Simulation summary

According to DFT-PBEsol, the band of the bend of OH bonded to Hf and Si (one mode per cell) at the reacting site before the step O-H* + O-Hf(OH)3* → (O)2Hf(OH)2* + H2O (earlier: HfCl4 binds at O-H and loses Cl as HCl, then H2O replaces the grafted group's Cl with OH, releasing HCl (three times)) on amorphous SiO<sub>2</sub> with a surface OH density of 4.1 nm⁻² (supercell cross-section 1.5 nm²) (remark: not checked against measurements; one small patch, and a learned potential made the glass; rough, from few k-points) has an IR intensity per cell summed over both in-plane directions of 74 km/mol.